r2SCAN + T-matrix and Boltzmann transport predicts that H(P) in cubic BP (defect charge +2, H in a relaxed off-site position, scattering by free carriers excluded, 1e20 defects per cm³) (remark: this method missed its lab check on dopants that give free carriers) has a reduction of the lattice thermal conductivity at 300 K of 71 % and an added thermal resistivity at 300 K of 5.2 m K/kW.

HSE06 (partly with r2SCAN force constants) + T-matrix and Boltzmann transport gives Cr(Ga) in monoclinic Ga2O3 (Ga octahedral site, q=+1, 2 unpaired spins, no phonon scattering by free carriers, 1E20 cm-3, average over directions) (remark: the same calculation in r2SCAN missed its lab check on dopants that give free carriers; the defect's scattering is probably a little low; leaves out scattering by the defect's spin or reorientation; the change in the bonds probably reaches beyond the atoms calculated; probably a little high, from the phonon mesh) a reduction of the lattice thermal conductivity at 300 K of 13 % and an added thermal resistivity at 300 K of 9.5 m K/kW.

PBEsol (partly with r2SCAN force constants) + T-matrix and Boltzmann transport predicts that Al on C's site in 4H-SiC [P63mc] (4H polytype, hexagonal (h) C site, charge +4, 1 unpaired electron, Al relaxed off the site, like an interstitial beside a vacancy, no free-carrier scattering, 1e20 defects/cm³, averaged over directions) (remark: the same calculation in r2SCAN missed its lab check on dopants that give free carriers; the defect's scattering is probably a little low; leaves out scattering by the defect's spin or reorientation; rough, as its electronic state depends on the k-points; sensitive to a small gap between the defect's levels) has a reduction of the lattice thermal conductivity at 300 K of 72 % and an added thermal resistivity at 300 K of 6.2 m K/kW.

PBEsol (partly with r2SCAN force constants) + T-matrix and Boltzmann transport gives Fe on In's site in ZnInGaO4 [R3m] (ordered model, charge +1, 4 unpaired electrons, no free-carrier scattering, 1e20 defects/cm³, averaged over directions) (remark: the same calculation in r2SCAN missed its lab check on dopants that give free carriers; the defect's scattering is probably a little low; leaves out scattering by the defect's spin or reorientation; the change in the bonds probably reaches beyond the atoms calculated; the real, disordered material conducts heat much less well; probably a little high, from the phonon mesh) a reduction of the lattice thermal conductivity at 300 K of 24 % and an added thermal resistivity at 300 K of 14 m K/kW.

PBEsol (partly with r2SCAN force constants) + T-matrix and Boltzmann transport predicts that Al(i) in GaP (charge state +1, free-carrier scattering neglected, defect concentration 1 × 10²⁰ cm⁻³) (remark: the same calculation in r2SCAN missed its lab check on dopants that give free carriers; the defect's scattering is probably a little low; may not be converged in the phonon mesh) has a reduction of the lattice thermal conductivity at 300 K of 66 % and an added thermal resistivity at 300 K of 20 m K/kW.

HSE06 (partly with r2SCAN force constants) + T-matrix and Boltzmann transport gives Cl on O's site in rutile SnO2 [P42/mnm] (charge +1, no free-carrier scattering, 1e20 defects/cm³, averaged over directions) (remark: the same calculation in r2SCAN missed its lab check on dopants that give free carriers; the defect's scattering is probably a little low; rough, as an atom is too loosely held to be harmonic) a reduction of the lattice thermal conductivity at 300 K of 19 % and an added thermal resistivity at 300 K of 5.0 m K/kW.

PBEsol (partly with r2SCAN force constants) + T-matrix and Boltzmann transport gives Co(i) in Ge (charge state +1, 2 unpaired electrons, free-carrier scattering neglected, defect concentration 1 × 10²⁰ cm⁻³) (remark: the same calculation in r2SCAN missed its lab check on dopants that give free carriers; leaves out scattering by the defect's spin or reorientation; the host's gap nearly or wholly closes in this functional; sensitive to a small gap between the defect's levels) a reduction of the lattice thermal conductivity at 300 K of 33 % and an added thermal resistivity at 300 K of 9.7 m K/kW.

PBEsol (partly with r2SCAN force constants) + T-matrix and Boltzmann transport predicts that As on Si's site in beta-Si3N4 [P63/m] (charge -3, As relaxed off the site, like an interstitial beside a vacancy, no free-carrier scattering, 1e20 defects/cm³, averaged over directions) (remark: the same calculation in r2SCAN missed its lab check on dopants that give free carriers; the defect's scattering is probably a little low; this method makes the pure crystal's conductivity far too high; a defect's relative effect may be much too large) has a reduction of the lattice thermal conductivity at 300 K of 70 %.